Simulation summary

The reaction O-H* + HfCl4 → O-HfCl3* + HCl at a full inhibitor layer of aniline (bound by aniline + OH* → C6H6N* + H2O; 3.3 per nm²), less one molecule per cell, on hydroxylated (0001) face of hexagonal La2O3 at an areal OH density of 10.0 nm⁻² (in-plane cell area 1.20 nm², pressure of the gas 10 Pa) was studied in transition-state theory on ωB97M-V//r2SCAN+rVV10 (remark: not checked against measurements; from a constrained structure, not a true saddle; the slab has a lower form; the surface has many forms, and lower ones may exist; the true top may be higher; with estimated vibrations), where its activation energy of the reaction from the adsorbed state, from the local Arrhenius slope at 250 °C equals 0.67 eV, its log10(k/s⁻¹) from the adsorbed state at 250 °C equals 8.5 and its log10 of the reaction probability per surface collision at 250 °C equals 0.0.
The reaction [C4H9O3P]H* + Ru(EtCp)2 → [C4H9O3P]Ru(EtCp)* + EtCpH (Ru(EtCp)2 = bis(ethylcyclopentadienyl)ruthenium) at a full inhibitor layer of butylphosphonic acid (bound by BuPO3H2 + OH* → PC4H10O3* + H2O; 3.4 per nm²) on amorphous MoO3 slab with a surface OH density of 4.1 per nm², modeling the native oxide on molybdenum (in-plane cell area 1.46 nm², pressure of the gas 10 Pa) was studied in transition-state theory on optB88-vdW//r2SCAN+rVV10 (remark: not checked against measurements; a structure isn't fully relaxed; its electronic state is in doubt; may be too low, as electrons probably enter the slab's coarsely sampled conduction band; one patch of a glass that a learned potential made; the product can fall back, so it assumes a further step that takes 1 s; with estimated vibrations), where its log10 of the net rate per site in s⁻¹ at 150 °C, ignoring competing reactions equals -17.3, its log10 of the net rate per site in s⁻¹ at 250 °C, ignoring competing reactions equals -13.9 and its log10 of the net rate per site in s⁻¹ at 350 °C, ignoring competing reactions equals -11.4.
WF6 adsorbed on a full inhibitor layer of butanethiol (bound by BuSH → C4H9S* + ½ H2; 6.1 per nm²) on W(110) (clean surface) (in-plane cell area 1.48 nm², pressure of the gas 10 Pa) was studied in transition-state theory on optB88-vdW//r2SCAN+rVV10 (remark: not checked against measurements; the adsorbed precursor is ionized, so this holds only at about one per cell; with estimated vibrations), where its log10 of the equilibrium fractional coverage by the intact molecule at 400 °C, ignoring reactions equals -5.5.
The reaction Mo(C6H6)2 → Mo(C6H6)* + C6H6 on wz-CoO(0001) with 5.7 bridging OH nm⁻², as a model of the native oxide on cobalt (in-plane cell area 1.40 nm², pressure of the gas 10 Pa) was studied in transition-state theory on rev-vdW-DF2//r2SCAN+rVV10 (remark: this method missed its lab check on sticking probabilities; a lower path may exist; a structure isn't fully relaxed; this method nearly closes the oxide's gap), where its log10 of the net rate per site in s⁻¹ at 150 °C, ignoring competing reactions equals -2.6, its log10 of the net rate per site in s⁻¹ at 250 °C, ignoring competing reactions equals -2.1, its log10 of the net rate per site in s⁻¹ at 350 °C, ignoring competing reactions equals -1.7 and its log10 of the net rate per site in s⁻¹ at 450 °C, ignoring competing reactions equals -1.4.
H2 adsorbed on Cu2O(100) with 5.6 bridging OH per nm² (a model of copper's native oxide), carrying the product of Ru(chd)(CO)3 → Ru(chd)(CO)2* + CO (1.43 nm² cell) was studied in r2SCAN+rVV10, where its closest H···Cu contact, H of the molecule to Cu of the surface equals 3.01 Å and its q_Bader of the adsorbed molecule equals -0.01 e.
Within ωB97M-V//r2SCAN+rVV10, the reaction [C8H17S]* + Hf(NMe2)4 → NMe2* + [C8H17S]Hf(NMe2)3 (Hf(NMe2)4 = tetrakis(dimethylamido)hafnium) at a full inhibitor layer of 1-octanethiol (bound by OctSH + OH* → C8H17S* + H2O; 4.2 per nm²), less one molecule per cell, on amorphous HfO2 surface bearing 6.7 OH groups per nm² (1.19 nm² periodic slab model) (remark: not checked against measurements; one patch of a glass that a learned potential made) is found to have a reaction energy with the products still adsorbed, referenced to the separated reactants of -0.56 eV.
The reaction Ru(chd)(CO)3 → C9H7O3Ru* + H* (by C-H scission; Ru(chd)(CO)3 = tricarbonyl(1,3-cyclohexadiene)ruthenium) on Ru(0001) surface covered by disordered RuO2 with 3.8 OH/nm² (Ru native-oxide model) (in-plane cell area 1.57 nm², pressure of the gas 10 Pa) was studied in transition-state theory on r2SCAN+rVV10 (remark: this method missed its lab check on sticking probabilities; a by-product's leaving isn't counted; a lower, reacted state exists; one patch of a glass that a learned potential made; the product can fall back, so it assumes a further step that takes 1 s; with estimated vibrations), where its log10 of the net rate per site in s⁻¹ at 150 °C, ignoring competing reactions equals -3.5, its log10 of the net rate per site in s⁻¹ at 250 °C, ignoring competing reactions equals -3.3, its log10 of the net rate per site in s⁻¹ at 350 °C, ignoring competing reactions equals -3.8 and its log10 of the net rate per site in s⁻¹ at 450 °C, ignoring competing reactions equals -5.4.
Within transition-state theory on r2SCAN+rVV10, the reaction Ru(EtCp)2 → C14H17Ru* + H* (by C-H scission, on the surface's metal atoms; Ru(EtCp)2 = bis(ethylcyclopentadienyl)ruthenium) at a full inhibitor layer of (dimethylamino)trimethylsilane (bound by SiMe3(NMe2) → SiC3H9* + C2H6N*; 1.1 per nm²) on Mo(110), with half a layer of O in threefold hollows (2×1) (1.82 nm² cell, gas at 10 Pa) (remark: not checked against measurements; an unconfirmed saddle; the inhibitors move aside, over an unknown barrier; with estimated vibrations) is found to have an activation energy of the reaction from the adsorbed state, from the local Arrhenius slope at 250 °C of 1.13 eV, a base-10 logarithm of the Arrhenius A factor for reaction from the adsorbed precursor state in s⁻¹ at 250 °C of 13.5, a log10(k/s⁻¹) from the adsorbed state at 250 °C of 2.6, a log kb (base 10, backward reaction, s⁻¹) at 250 °C of 10.0 and a log10 of the reaction probability per surface collision at 250 °C of -7.9.
Within rev-vdW-DF2//r2SCAN+rVV10, MoO2Cl2 adsorbed on a full inhibitor layer of pyridine (bound by pyridine → C5H4N* + ½ H2; 5.2 per nm²) on bare TaN(100), cubic phase, distorted (1.54 nm² periodic slab model) (remark: not checked against measurements; the adsorbed precursor is ionized, so this holds only at about one per cell; the ideal slab's distortion is peculiar to this cell; the reference layer relaxed to a lower form) is found to have a molecular adsorption energy, E(surface + molecule) − E(surface) − E(molecule) of -1.03 eV.
Bis(tert-butylimido)bis(dimethylamido)molybdenum adsorbed on H/Si(100)-(2×1) at one H per dimer atom (2.36 nm² periodic slab model) was studied in transition-state theory on ωB97M-V//r2SCAN+rVV10 (remark: not checked against measurements), where its log10 of the rate constant for non-dissociative desorption in s⁻¹ at 150 °C equals 10.8 and its log10 of the rate constant for non-dissociative desorption in s⁻¹ at 250 °C equals 12.5.
The reaction [C4H9S]* + Ta(NtBu)(NMe2)3 → NMe2* + [C4H9S]Ta(NtBu)(NMe2)2 (Ta(NtBu)(NMe2)3 = (tert-butylimido)tris(dimethylamido)tantalum) at a full inhibitor layer of butanethiol (bound by BuSH → C4H9S* + ½ H2; 6.1 per nm²) on bare Cu(111) (1.48 nm² cell, gas at 10 Pa) was studied in transition-state theory on r2SCAN+rVV10 (remark: not checked against measurements; a surface atom is drawn up, over an unknown barrier; an inhibitor lifts off the surface, over an unknown barrier; from a constrained structure, not a true saddle; the final products' energy is unknown; with estimated vibrations), where its log10 of the net rate per site in s⁻¹ at 150 °C, ignoring competing reactions equals -41.7, its log10 of the net rate per site in s⁻¹ at 250 °C, ignoring competing reactions equals -34.8 and its log10 of the net rate per site in s⁻¹ at 350 °C, ignoring competing reactions equals -30.1.
Within optB88-vdW//r2SCAN+rVV10, the reaction O-H* + MoO2Cl2 → O-MoO2Cl* + HCl at a full inhibitor layer of trimethoxy(propyl)silane (bound by Si(nPr)(OMe)3 + H* → SiC5H13O2* + CH4O; 2.0 per nm²), less one molecule per cell, on amorphous WO3 with 4.1 OH/nm² (model of the native oxide on W) (1.46 nm² periodic slab model) (remark: not checked against measurements; from a constrained structure, not a true saddle; one patch of a glass that a learned potential made) is found to have a transition-state energy relative to the separated reactants of -0.49 eV, an ETS − EIS, with the adsorbed state as initial state (IS) of 0.43 eV and a transition-state energy difference between the inhibited and uninhibited surfaces (inhibited − uninhibited, each at its best site) of -0.22 eV.
Within transition-state theory on HSE06-D3(BJ)//r2SCAN+rVV10, the reaction N-H* + Ru(EtCp)2 → N-Ru(EtCp)* + EtCpH (Ru(EtCp)2 = bis(ethylcyclopentadienyl)ruthenium) at a full inhibitor layer of phenol (bound by phenol → C6H5O* + H*; 1.7 per nm²) on a-Si3N4 slab terminated by NH2 (4.3 nm⁻²) and NH (4.3 nm⁻²) (in-plane cell area 1.16 nm², pressure of the gas 10 Pa) (remark: not checked against measurements; its edge-sharing tetrahedra may be unusually reactive; one patch of a glass that a learned potential made; the slab has a lower form; with estimated vibrations) is found to have an activation energy of the reaction from the adsorbed state, from the local Arrhenius slope at 250 °C of 2.85 eV, a log10(k/s⁻¹) from the adsorbed state at 250 °C of -14.6, a log kb (base 10, backward reaction, s⁻¹) at 250 °C of 7.1, an activation energy from the local Arrhenius slope for gaseous product desorption at 250 °C of 0.65 eV, a base-10 logarithm of the product desorption rate constant in s⁻¹ at 250 °C of 12.2 and a log10 of the reaction probability per surface collision at 250 °C of -22.3.
The initial uptake of Mo(C6H6)2 with no inhibitor on a-MoO3 vs. a-SiO2 substrate pair (the former modeling Mo native oxide with 4.1 OH/nm², the latter with 4.1 OH/nm²) (precursor gas at 10 Pa) was studied in transition-state theory on optB88-vdW//r2SCAN+rVV10 (no better than guessing on published processes) (remark: r2SCAN+rVV10 missed its lab check on sticking probabilities; first steps on ideal surfaces, not a film's selectivity; one patch of a glass that a learned potential made; the limits are for a further step that takes 1 s or no time; the slab has a lower form; this approach missed its lab check on selectivity; uptake on SiO2 may be too low; uptake on oxidised Mo may be too high), where its lower limit of log10 of the uptake rate on oxidized Mo over that on SiO2 at 150 °C equals 0.0, its lower limit of log10 of the uptake rate on oxidized Mo over that on SiO2 at 250 °C equals 0.5, its lower limit of log10 of the uptake rate on oxidized Mo over that on SiO2 at 350 °C equals 1.0, its log10 of the oxidized-Mo/SiO2 uptake rate ratio, upper limit, at 150 °C equals 3.4, its log10 of the oxidized-Mo/SiO2 uptake rate ratio, upper limit, at 250 °C equals 6.2 and its log10 of the oxidized-Mo/SiO2 uptake rate ratio, upper limit, at 350 °C equals 8.1.
Within HSE06-D3(BJ)//r2SCAN+rVV10, bis(ethylcyclopentadienyl)ruthenium adsorbed on a full inhibitor layer of (3-aminopropyl)triethoxysilane (bound by APTES + H* → SiC7H18NO2* + C2H6O; 0.7 per nm²) on methylated amorphous SiO2 (a model of SiOCH), with 2.8 Si-CH3 and 1.4 OH per nm² (1.45 nm² cell) (remark: not checked against measurements; one patch of a glass that a learned potential made; the slab may have a lower form) is found to have a molecular adsorption energy, E(surface + molecule) − E(surface) − E(molecule) of -0.92 eV.
The reaction [C4H9S]* + LaCp3 → C5H5* + [C4H9S]La(C5H5)2 (LaCp3 = tris(cyclopentadienyl)lanthanum) at a full inhibitor layer of butanethiol (bound by BuSH → C4H9S* + ½ H2; 5.6 per nm²) on clean TiN(100) surface (1.78 nm² periodic slab model) was studied in rev-vdW-DF2//r2SCAN+rVV10 (remark: not checked against measurements; an inhibitor lifts off the surface, over an unknown barrier; from a constrained structure, not a true saddle; the reference layer relaxed to a lower form), where its transition-state energy relative to the separated reactants equals 4.32 eV and its ETS − EIS, with the adsorbed state as initial state (IS) equals 4.94 eV.
The reaction Ge-H* + RuO4 → Ge-(RuO4·H)* on H/Ge(100)-(2×1) at one H per dimer atom (1.28 nm² periodic slab model) was studied in optB88-vdW//r2SCAN+rVV10 (remark: r2SCAN+rVV10 missed its lab check on barriers; a lower path may exist; an electron probably moves on adsorption; the path was followed in a higher electronic state), where its ETS − EIS, with the adsorbed state as initial state (IS) equals 0.15 eV.
The reaction O-H* + Ru(EtCp)2 → O-Ru(EtCp)* + EtCpH (Ru(EtCp)2 = bis(ethylcyclopentadienyl)ruthenium) at a full inhibitor layer of (dimethylamino)trimethylsilane (bound by SiMe3(NMe2) + H* → SiC3H9* + C2H7N; 3.3 per nm²), less one molecule per cell, on Si0.5Ge0.5(100), with OH on each dimer's Si and H on its Ge, on alternate sides of the row (1.22 nm² cell) was studied in rev-vdW-DF2//r2SCAN+rVV10 (remark: not checked against measurements; one random arrangement of the alloy), where its transition-state energy relative to the separated reactants equals 1.41 eV, its ETS − EIS, with the adsorbed state as initial state (IS) equals 2.26 eV, its transition-state energy difference between the inhibited and uninhibited surfaces (inhibited − uninhibited, each at its best site) equals 0.37 eV, its reaction energy with the products still adsorbed, referenced to the separated reactants equals 1.27 eV and its energy of the separated products relative to the separated reactants equals 1.89 eV.
H2 adsorbed on amorphous Al2O3 with 7.2 OH per nm², carrying the product of O-H* + Ru(C6H6)(chd) → O-Ru(C6H6)(chd·H)* (1.11 nm² cell, gas at 10 Pa) was studied in transition-state theory on r2SCAN+rVV10 (remark: not checked against measurements; one patch of a glass that a learned potential made; the slab has a lower form), where its log10 of the equilibrium fractional coverage by the intact molecule at 250 °C, ignoring reactions equals -7.6.
The reaction HfCp2Cl2 → C10H9Cl2Hf* + H* (by C-H scission; HfCp2Cl2 = dichlorobis(cyclopentadienyl)hafnium) on bare Co(0001) (0.84 nm² cell) was studied in rev-vdW-DF2//r2SCAN+rVV10 (remark: r2SCAN+rVV10 missed its lab check on barriers), where its transition-state energy relative to the separated reactants equals -0.82 eV.
The reaction Cu(dmap)2 → C10H23CuN2O2* + H* (by C-H scission; Cu(dmap)2 = bis(1-dimethylamino-2-propoxo)copper) on Ru(0001) (clean surface) (1.57 nm² periodic slab model) was studied in rev-vdW-DF2//r2SCAN+rVV10 (remark: r2SCAN+rVV10 missed its lab check on barriers; other bonds change too; the adsorbed molecule has a nearly broken bond), where its ETS − EIS, with the adsorbed state as initial state (IS) equals 0.74 eV.
MoF6 adsorbed on amorphous InGaZnO4 surface bearing 6.9 OH groups per nm² (1.16 nm² periodic slab model) was studied in optB88-vdW//r2SCAN+rVV10 (remark: not checked against measurements; a lower, reacted state exists; includes a rearrangement of the surface; one patch of a glass that a learned potential made; the slab has a lower form), where its molecular adsorption energy, E(surface + molecule) − E(surface) − E(molecule) equals -1.97 eV.
The reaction Si-H* + Hf(MeCp)2Me(OMe) → Si-Me* + HfH(MeCp)2(OMe) (Hf(MeCp)2Me(OMe) = methoxo(methyl)bis(methylcyclopentadienyl)hafnium) on (0001) face of 4H-SiC with a single hydrogen atom on every outermost silicon (in-plane cell area 0.98 nm², pressure of the gas 10 Pa) was studied in transition-state theory on ωB97M-V//r2SCAN+rVV10 (remark: r2SCAN+rVV10 missed its lab check on sticking probabilities; a lower path may exist; on the hexagonally stacked one of this polytype's two terraces; with estimated vibrations), where its log10(k/s⁻¹) from the adsorbed state at 250 °C equals -14.3.
H2 adsorbed on hydroxylated monoclinic ZrO2(-111), with 4.5 bridging OH per nm², carrying the product of Ru(dmbd)(CO)3 → Ru(dmbd)(CO)2* + CO (1.33 nm² periodic slab model) was studied in optB88-vdW//r2SCAN+rVV10 (remark: not checked against measurements), where its molecular adsorption energy, E(surface + molecule) − E(surface) − E(molecule) equals -0.20 eV.